Computed values

1. β-Si3N4(0001) with 6.0 NH2 and 6.0 NH per nm², reaction N-ZrCl3* + NH3 → N-ZrCl2(NH2)* + HCl (co-reactant's ligand exchange; following N-H* + ZrCl4 → N-ZrCl3* + HCl; the grafted Zr is bonded to one N and three NH2 of the surface), 1.50 nm² cell: r²SCAN+rVV10 (remark: this method missed its lab check on barriers; the saddle may be that of another motion) transition-state energy relative to the adsorbed state 1.42 eV, ETS − E(separated reactants) 0.92 eV, reverse reaction barrier measured from an intermediate 1.09 eV, overall reaction barrier, maximum energy rise from any state to a subsequent state, including product desorption 1.84 eV
2. amorphous SiO2 with 4.1 OH per nm², reaction O-H* + AlMe2(OiPr) → O-AlMe(OiPr)* + CH4 (first ligand exchange), 1.45 nm² cell: RPBE//r²SCAN+rVV10 (remark: r2SCAN+rVV10 missed its lab check on barriers; one patch of a glass that a learned potential made; the reference surface relaxed to a lower form) transition-state energy relative to the adsorbed state 0.09 eV, ETS − E(separated reactants) 0.00 eV, reverse activation barrier measured from the adsorbed final state 1.39 eV
3. Si0.5Ge0.5(100)-(2×1), with one Cl on each dimer atom, etch step (*Ge)(*Si)(*SiCl)GeCl + Cl2(g) → (*Si)(*SiCl)GeCl2 + *GeCl (Cl2 breaking the Ge-Ge back bond), at the Ge that starts bonded to Cl at 2.16, Si at 2.40, Si at 2.47 and Ge at 2.44 Å, whose 2.44 Å bond breaks, 1.22 nm² cell: r²SCAN+rVV10 (remark: this method missed its lab check on barriers; a lower path may exist; one random arrangement of the alloy) intrinsic activation barrier (referenced to the adsorbed reactants) 1.18 eV, energy of the transition state with respect to the infinitely separated reactants 0.98 eV, backward barrier 2.35 eV, overall barrier height (largest energy of any state relative to any preceding state) 1.18 eV
4. chlorine-passivated silicon (001) surface with 2×1 periodicity, reaction SiH3(g) + Cl* → SiH3Cl(g) (abstraction by a radical) at a surface Si atom, 2.36 nm² slab cell: HSE06-D3(BJ)//r²SCAN+rVV10 with a ωB97M-V cluster correction (remark: r2SCAN+rVV10 missed its lab check on barriers; a barrierless path may exist) transition-state energy relative to the adsorbed state 0.25 eV, ETS − E(separated reactants) 0.10 eV, reverse activation barrier measured from the adsorbed final state 0.94 eV, overall reaction barrier, maximum energy rise from any state to a subsequent state, including product desorption 0.31 eV
5. Cu2O(100) model of the Cu native oxide, with 5.6 bridging OH sites per nm², reaction HfCp(NMe2)3 → Hf(C5H5)(NMe2)2* + NMe2* (with further changes of bonds; HfCp(NMe2)3 = (cyclopentadienyl)tris(dimethylamido)hafnium), lateral cell area: 1.43 nm²: r²SCAN+rVV10 (remark: this method missed its lab check on barriers; a lower path may exist) ΔE‡ (from the adsorbed state) 0.63 eV, energy of the transition state with respect to the separated reactants -0.60 eV
6. amorphous HfO2 surface with an OH density of 6.7 nm⁻², reaction HexSH → C6H13S* + H* (by S-H scission; HexSH = hexanethiol), lateral cell area: 1.19 nm²: rev-vdW-DF2//r²SCAN+rVV10 (remark: r2SCAN+rVV10 missed its lab check on barriers; one patch of a glass that a learned potential made; other bonds change too) ΔE‡ (from the adsorbed state) 0.40 eV, energy of the transition state with respect to the separated reactants -0.68 eV
7. Co(0001) (clean surface), reaction Mo(C6H6)2 → C12H11Mo* + H* (by C-H scission), lateral cell area: 0.84 nm²: RPBE//r²SCAN+rVV10 (remark: r2SCAN+rVV10 missed its lab check on barriers; a higher saddle may lie on the way; crowded by its periodic images; the adsorbed molecule has a nearly broken bond) ΔE‡ (from the adsorbed state) 1.11 eV
8. Cu(111) (clean surface), reaction C6H9* + H2O → hexyne + OH* at a full inhibitor layer of 3-hexyne (bound by hexyne → C6H9* + ½ H2; 2.7 per nm²), lateral cell area: 1.48 nm²: r²SCAN+rVV10 (remark: this method missed its lab check on layers' densities and losses; a higher saddle may lie on the way) ΔE‡ (from the adsorbed state) 0.61 eV, energy of the transition state with respect to the separated reactants 0.21 eV